Calculated properties

formula; symmetry; case; functional; remark; total reaction energy per atom removed [eV]
CuCl(110); -; reaction Cu* + Cl* + Htfac(g) → Cu vacancy + Cu(tfac)(g) + HCl(g) (tfac = trifluoroacetylacetonate) at a top Cu atom (originally bonded to 3 Cl), 1.60 nm² cell; r2SCAN+rVV10; "this method missed its lab check on which materials etch; the whole slab distorted, so it may not be the real surface"; 3.04
ZrO2(-111) (monoclinic, fluorinated surface, 18.0 F/nm²); -; "reaction Zr* + 4 F* + 3 CH3COOH(g) → Zr vacancy + ZrF(CH3COO)3(g) + 3 HF(g) at a top Zr atom (originally bonded to 6 F; already out on the surface, 6.4 Å from its lattice site), with surface reconstruction, 1.33 nm² surface cell"; r2SCAN+rVV10; "this method missed its lab check on which materials etch; the surface has many rebuilt forms, and lower ones may exist; the surface is metastable, as it has a lower form"; 2.74
bulk SnO2; P42/mnm; etch reaction SnO2(s) + 4 CH3SH(g) → Sn(SCH3)4(g) + 2 H2O(g); r2SCAN+rVV10; -; 0.31
MgF2(110); -; reaction Mg* + 2 F* + iPrOH(g) → Mg vacancy + MgF(OiPr)(g) + HF(g) at a top Mg atom (originally bonded to 5 F), 1.58 nm² cell; rev-vdW-DF2//r2SCAN+rVV10; r2SCAN+rVV10 missed its lab check on which materials etch; 6.08
MnCl2(10-14); -; reaction Mn* + 2 Cl* + SMe2(g) → Mn vacancy + MnCl2(SMe2)(g) at a top Mn atom (originally bonded to 5 Cl), 1.58 nm² cell; rev-vdW-DF2//r2SCAN+rVV10; not checked against measurements; 1.43
(01-12) surface of GaF3 with one extra GaF3 unit; -; reaction Ga* + 3 F* + 2 NH3(g) → GaF3(NH3)2(g) at the added Ga atom (originally bonded to 6 F), 2.01 nm² slab cell; rev-vdW-DF2//r2SCAN+rVV10; not checked against measurements; -0.26
α-PdCl2(110); -; reaction Pd* + 2 Cl* + 2 Hacac(g) → Pd vacancy + Pd(acac)2(g) + 2 HCl(g) at a top Pd atom (originally bonded to 4 Cl), 1.55 nm² cell; rev-vdW-DF2//r2SCAN+rVV10; r2SCAN+rVV10 missed its lab check on which materials etch; 3.31
MgO bulk phase; Fm-3m; etch reaction MgO(s) + 2 HCl(g) + en(g) → MgCl2(en)(g) + H2O(g) (en = ethylenediamine); rev-vdW-DF2//r2SCAN+rVV10; only r2SCAN+rVV10 has a lab check's verdict; -0.81
beta-ZrF4 (100); -; reaction Zr* + 4 F* + 2 CH3CN(g) → Zr vacancy + ZrF4(CH3CN)2(g) at a top Zr atom (originally bonded to 6 F), 1.54 nm² slab cell; HSE06-D3(BJ)//r2SCAN+rVV10; not checked against measurements; 1.91
amorphous ZrF4; -; reaction Zr* + 4 F* + 3 Sn(acac)2(g) → Zr vacancy + ZrF(acac)3(g) + 3 SnF(acac)(g) at a top Zr atom (originally bonded to 6 F), 1.39 nm² cell; HSE06-D3(BJ)//r2SCAN+rVV10; "r2SCAN+rVV10 missed its lab check on which materials etch; one site of one small amorphous model"; 1.91
Cu2O bulk phase; Pn-3m; etch reaction 1/2 Cu2O(s) + H(Me2amd)(g) → Cu(Me2amd)(g) + 0.5 H2O(g) (Me2amd = N,N'-dimethylacetamidinate); RPBE//r2SCAN+rVV10; only r2SCAN+rVV10 has a lab check's verdict; 1.94
5-fold site of α-AlF3(01-12); -; reaction Al* + 3 F* + NMe3(g) → Al vacancy + AlF3(NMe3)(g) at a top Al atom (originally bonded to 5 F), 1.92 nm² slab cell; ωB97M-V//r2SCAN+rVV10; not checked against measurements; 3.40